DFT results

formula & space group & system & theory & remark & result \\
\hline
Au3Pd & I4/mmm & on the lattice of Au3Cu & DFT-PBEsol & doubtful & mean Fermi velocity 9.689 10⁵ m/s \\
B2 CoGa & - & +3.6% uniaxial strain along [001] & DFT-r2SCAN & - & mean Fermi velocity 3.001 10⁵ m/s; energy relative to the unstrained cell 4.850 meV/atom; uniaxial stress, positive in tension 2.781 GPa \\
ZrNbMn$_{2}$ & P4/mmm & - & DFT-PBEsol & doubtful & mean Fermi velocity 3.639 10⁵ m/s \\
Ag$_{2}$CuIn & P3m1 & - & DFT-r2SCAN & - & mean Fermi velocity 11.18 10⁵ m/s \\
Sr2CoGe & R3m & +2% uniaxial strain along [0001] & DFT-HSE06 & doubtful & mean Fermi velocity 3.744 10⁵ m/s \\
InPb$_{2}$ & I4/mmm & - & DFT-HSE06 & doubtful & mean Fermi velocity 13.32 10⁵ m/s \\
Hf$_{2}$GaC & R3m & at 6 GPa & DFT-HSE06 & - & mean Fermi velocity 7.565 10⁵ m/s \\
InBi (indium bismuthide) & P4/nmm & -3.6% biaxial strain in the (100) plane & sX-LDA & doubtful & mean Fermi velocity 6.173 10⁵ m/s \\
LiNbPt$_{2}$ & P4/mmm & - & DFT-r2SCAN & doubtful & mean Fermi velocity 5.665 10⁵ m/s \\
Ba2IrAu & R3m & - & DFT-PBEsol & - & mean Fermi velocity 2.364 10⁵ m/s \\
ZrPo & P6$_{3}$/mmc & +1% uniaxial strain along [1-100] & DFT-HSE06 & doubtful & mean Fermi velocity 4.148 10⁵ m/s \\
TaC & P63mc & on the lattice of TaN & DFT-r2SCAN & doubtful & mean Fermi velocity 4.145 10⁵ m/s \\